Computed values

With harmonic transition-state theory on r²SCAN+rVV10//rev-vdW-DF2, we obtain for the reaction cyclo[C(CH2CH3)CHCH(O)CHCH]* → cyclo[C(CHCH3)CHCH(O)CHCH]* + H* on Ru(10-11) (remark: the same calculation in rev-vdW-DF2 missed its lab check on barriers) a log10 of the rate constant of the forward reaction in s⁻¹ at 200 °C of 13.0, a log10 of the rate constant of the forward reaction in s⁻¹ at 300 °C of 13.1, a log10 of the rate constant of the forward reaction in s⁻¹ at 400 °C of 13.1 and a log10 of the reverse rate coefficient in s⁻¹ per surface site at 300 °C, for unit coverages of the reacting species of 5.8. With harmonic transition-state theory on optB88-vdW//rev-vdW-DF2, we obtain for the reaction Mo((CH3)3CN)2(N(CH3)2)2* → Mo(CH3C(CH2)(CH3)N)((CH3)3CN)(N(CH3)2)2* + H* on Mo(110) precovered with 4.6 O per nm² (in-plane cell area 1.75 nm²) (remark: the same calculation in rev-vdW-DF2 missed its lab check on clean surfaces' barriers; may be too fast, as any rise to the separated fragments isn't counted) a log10 of the rate constant of the forward reaction in s⁻¹ at 200 °C of 0.9, a log10 of the rate constant of the forward reaction in s⁻¹ at 300 °C of 2.9, a log10 of the rate constant of the forward reaction in s⁻¹ at 400 °C of 4.3 and a log10 of the unblocked reaction probability per gas-surface encounter at 300 °C (no blocking by the layer) of 0.0.